DFT results

Formula & Symmetry & System & Method & Remark & Result & lab value \\
\hline
CaCo$_2$Ge$_2$(1 0 1) slab & I4/mmm & t$_{film}$ = 7.4 Å & optB86b-vdW & - & work function φ 4.40 eV & - \\
TiNbC & P3m1 & - & SevenNet-l3i5 (machine-learned potential) & - & softest optical mode frequency at q = 0 (negative if unstable) 196.7 cm⁻¹ & - \\
InAl$_2$PAs$_2$(1 0 0) slab & I-4m2 & t$_{film}$ = 8.1 Å & revTPSS & - & VBM depth below vacuum 5.21 eV & - \\
In$_2$AsSb & Pmn2$_1$ & - & DFT (PBEsol) & - & atomic volume 32.1 Å^3/atom & - \\
wurtzite CdSe & P63mc & (10-10) surface, 14.9 Å film & SevenNet-l3i5 (machine-learned potential) & - & surface energy per unit area 0.24 J/m2 & - \\
WTiSi$_2$(0 1 0) slab & P-6m2 & t$_{film}$ = 4.5 Å & r2SCAN meta-GGA & - & electronic density of states near the Fermi level (within about 0.2 eV) 0.910 states/eV per atom & - \\
RuIr$_{3}$O$_{8}$ & Cmmm, orthorhombic & Bi replacing Ir (site 2 of 2), substituted fraction x = 1/6 & DFT (PBE) & - & electronic density of states near the Fermi level (within about 0.4 eV) 0.527 states/eV per atom & - \\
InGaP$_2$(11-20) slab & P3m1 & t$_{film}$ = 10.0 Å & r2SCAN meta-GGA & - & surface energy per unit area 0.64 J/m2 & - \\
RbC2N3 & - & (100) film, about 9 Å thick, with As for the outermost N & DFT-LDA & - & calculated energy gap 2.44 eV & - \\
ZrSiC$_2$ & R3m & neutral $\mathrm{V_{Si}}$, 64-atom supercell, elemental reference states & r2SCAN+D3(BJ) & - & defect formation energy 7.06 eV & - \\
SiO$_2$(1 1 0) slab & I-4 & t$_{film}$ = 6.3 Å & DFT (PBE) & - & E$_{vac}$ − E$_{CBM}$ 4.71 eV & SiO2 (amorphous): electron affinity 0.9 eV (300 K, approximate) \\
MoCo2 & I41/amd & Ta substituting for Mo, under -1.2% of biaxial strain in the (001) plane, 1 in 8 & DFT (PBEsol) & - & unit-cell parameter a 4.572 Å; unit-cell edge length c 6.615 Å; average of the 16 shortest interatomic distances from the doping site 2.749 Å; per-atom volume change ΔV/V$_0$ 0.431 % & - \\
PbSn4Se5 & I4/mmm & As substituting for Se (next to 4 Pb and 2 Sn), 20% As & DFT (PBEsol) & doubtful & net spin magnetisation per cell 0.111 Bohr magnetons; maximum local spin moment 0.034 Bohr magnetons & - \\
ZrTi$_3$O$_8$ & Pm & $\mathrm{Nb_{Ti}}$ (site 3 of 3), sublattice concentration 1/6 & r2SCAN meta-GGA & doubtful: the moment doesn't fit the electron count, so bands are partly filled on this k-mesh & net spin magnetisation per cell 0.778 Bohr magnetons; maximum local spin moment 0.162 Bohr magnetons & - \\
ScGa2Al3N6 & Cm & - & DFT (PBEsol) & - & atomic volume 11.4 Å^3/atom & - \\
C11b Zr$_2$Pd(1 0 0) slab & - & t$_{film}$ = 5.0 Å & WC & doubtful: the cell's symmetry or starting geometry may have kept it from a lower structure & work function φ 3.71 eV & - \\
3R-MoSSe & R3m & two-dimensional structure, 4-layer & PBE+D3(BJ) & - & cleaving energy 0.64 J/m2 & - \\
HfTi$_3$N$_4$(0 1 0) slab & C2/m & t$_{film}$ = 7.7 Å & PET-OMAD-S (machine-learned potential) & - & surface energy per unit area 2.94 J/m2 & - \\
Ba3CaH8 & Pm-3m & neutral Ca-on-Ba antisite, 48-atom cell, from the pure elements & r2SCAN meta-GGA & doubtful: it includes the strain energy of another functional's geometry & defect formation energy 0.12 eV & - \\
LaPd$_2$AsP & I4mm & - & r2SCAN meta-GGA & - & calculated energy gap 0.00 eV & - \\
MgZnBr$_4$ & P2/m & two-dimensional structure, thickness 1 layer & HSE06+D3(BJ) & - & calculated minimum direct band gap 4.955 eV & - \\
Mo$_2$S$_3$Te & P3m1 & - & r2SCANh & - & calculated maximum gap around the Fermi energy 0.720 eV; calculated energy separation between the highest filled and lowest empty states 0.720 eV & - \\
L12 Cu3Au & Pm-3m & - & WC & - & calculated energy gap 0.00 eV & band gap 0 eV (a metal, no gap) \\
InSbSe$_3$ & - & two-dimensional structure & LAK & doubtful & VBM depth below vacuum 6.13 eV & - \\